DFT results

- monoclinic Ga2O3, Ir dopant on a Ga site (IrGa), 4i Wyckoff site, 6 O neighbours, mean distance 2.00 Å: r2SCAN with HSE06 band edges (remark: a further charge may be stable) most positive stable charge 2 e, lowest thermodynamically stable charge state 0.00 e
- gaseous ZrMeF⁺, cation of: fluoro(methyl)zirconium: ωB97M-V//ωB97X-D3(BJ) ground-state 2S + 1 value 2